Calculations on C on O's site next to interstitial H in α-quartz SiO2 (P3221) (charge -1, C1 symmetry, local vibrational mode: the 2nd highest of 2, a bend or wag of H across its bond to C, in a phonon gap) with PBEsol at r2SCAN's lattice (remark: its lab check passed, but had no case like this) yield a mode frequency (harmonic) of 894 cm^-1.

With r²SCAN, we obtain for an O atom (neighbours In at 2.14 Å (which has 3 O), In at 2.17 Å (6 O), In at 2.18 Å (5 O), In at 2.41 Å (6 O); 2.83 Å from the defect) at an O vacancy holding one H (charge 0; as H on metal; the missing O was bonded to 2 In and 2 Ga; nearest metals Ga at 1.9 Å, Ga at 2.1 Å, In at 2.2 Å, In at 2.6 Å and Ga at 3.4 Å) in In-Ga-O in the amorphous phase (In:Ga at. ratio 2:1) (remark: a learned potential made the glass; it may ionize in a larger cell; this form is never the stable one in HSE06) an atomic s spin population ρs in the PAW sphere of 0.009 electrons and a p contribution to the atom's net spin in its projector augmented-wave (PAW) sphere of 0.072 electrons.

With RPBE + transition-state theory with r2SCAN vibrations, we obtain for Pd2Al3 (P-3m1) (stoichiometric crystal) (remark: the same calculation in r2SCAN missed its lab check on diffusion in compounds; a lower path may exist) an activation energy for net-transport (non-tracer) diffusion of Al along the c axis at 300 °C of 0.95 eV, a log10 D_Al (cm²/s) at 100 °C, ∥ c, net transport, not tracer of -14.0, a log10 D_Al (cm²/s) at 300 °C, ∥ c, net transport, not tracer of -9.6 and a log10 D_Al (cm²/s) at 400 °C, ∥ c, net transport, not tracer of -8.3.

Calculations on an F atom (bonded to Hf; one of 3 alike) of intact adsorbed HfF4 on amorphous Al2O3 with 7.2 OH groups/nm² (coverage 0.90 × 10¹⁴ cm⁻²) with HSE06 ΔSCF on r2SCAN+rVV10 geometries (remark: its lab check passed, but had no case like this; one small patch, and a learned potential made the glass; the surface is metastable, as it has a lower form; a bond of the surface opens) yield a F 1s core ionization energy (relative to the vacuum level of the surface with no adsorbate, calibrated using one experimental peak) of 689.12 eV.

Calculations on tetragonal (P42/nmc) HfO2 with Mg on 6.25% of the cation sites and compensating vacancies on 3.12% of the O sites (clamped to the polar phase's (111) plane at 0% biaxial strain, in its own lowest orientation, one quasi-random Hf30Mg2O62 cell) with LDA (remark: not checked against measurements; the tetragonal cell is distorted, and is tetragonal only on average) yield a theoretical band gap Eg (counting any defect levels) of 4.3 eV.

With PBE0-D3(BJ)/SMD//B3LYP-D4 with no outer waters, we obtain for the aqueous-phase ligand exchange equilibrium [Ga(H2O)6]³⁺ + C2H3N ⇄ [Ga(C2H3N)(H2O)5]³⁺ + H2O (ligand, in any protonation state: acetonitrile) (remark: the same calculation in ωB97M-V/SMD missed its lab check; the method's mean absolute error on like measurements is 8.8 log units) a log10 of the stability constant at 25 °C of -1.8.

With TASK on r2SCAN geometries, we obtain for GaAs (F-43m) with Mg on 1.56% of the Ga sites (3.4×10²⁰ cm⁻³) (periodic array of neutral dopants, at the undoped r2SCAN lattice, no spin-orbit coupling) (remark: not checked against measurements) a p/NA of 1.

Calculations on orthorhombic YPt2Si (Pnma) (r2SCAN-relaxed structure, c < b < a) with r2SCAN + spin-orbit coupling + Boltzmann transport with a constant mean free path (remark: the same calculation in r2SCAN missed its lab check) yield an ordinary Hall coefficient R0 at 295 K in a weak field parallel to a (negative for electron-like carriers) of -2.17 ×10⁻¹⁰ m³/C, an ordinary Hall coefficient for B ∥ b and ωcτ ≪ 1 at 295 K (RH < 0 for electrons) of -8.48 ×10⁻¹⁰ m³/C, an ordinary part of the weak-field Hall coefficient at 295 K for H//c (RH < 0 if electron-like) of -5.10 ×10⁻¹⁰ m³/C and an ordinary Hall coefficient R0 in the weak-field limit at 295 K, averaged over directions (negative for electron-like carriers) of -5.25 ×10⁻¹⁰ m³/C.

With LDA, we obtain for perovskite LaAlO3 ((110) film at +2% biaxial strain, space group C2/c, pseudocubic axes a ≤ b) (remark: not checked against measurements) a lattice parameter a of 3.764 angstrom, a lattice constant b of 3.764 angstrom, a unit cell parameter c of 3.823 angstrom, a V_cell/Z of 54.15 Å³, an average bond angle at the anions bridging octahedra of 167.3 ° and a maximum deviation of the cell angles from 90° of 1.8 °.

Calculations on the reaction MoO2Cl2 → MoO2Cl* + Cl* at a full inhibitor layer of pyridine (bound by pyridine → pyridine*; 2.5 per nm²), less one molecule per cell, on pristine Ru(0001) (1.57 nm² surface unit cell, gas-phase pressure of 10 Pa) with transition-state theory on optB88-vdW//r2SCAN+rVV10 (remark: not checked against measurements; an upper limit; with estimated vibrations) yield a log10 γ (γ = reaction probability per collision) at 400 °C of 0.0.

With HSE06+rVV10 on r2SCAN+rVV10 geometries, we obtain for single Sn atom on free-standing monolayer 1H-WSe2 with a V_WSe6 vacancy complex (one W and its six Se neighbours missing) (as-landed position, N_sheet = 74 with PBC) a HOMO energy referenced to vacuum at the atom-bearing face of -5.56 eV and a LUMO energy referenced to vacuum at the atom-bearing face of -4.88 eV.

Calculations on an In atom (neighbours O at 2.03, 2.12, 2.26 and 2.27 Å; H at 1.74 Å; nearest metal In at 3.15 Å; 1.74 Å from the defect) at an O vacancy holding two H (charge 0; as two H on metals; the missing O was bonded to 4 In; nearest metals In at 2.1 Å, In at 2.4 Å, In at 2.7 Å, In at 2.8 Å and In at 3.5 Å) in In2O3 in the amorphous phase with r²SCAN (remark: not checked against measurements; a learned potential made the glass; includes a lasting rearrangement of the glass; with the core hole its sign may differ) yield an initial-state ΔBE(In 1s) vs. the In mean in the defect-free film of 0.48 eV and an In 1s binding energy shift in the initial-state approximation, relative to the same atom without the defect of -0.05 eV.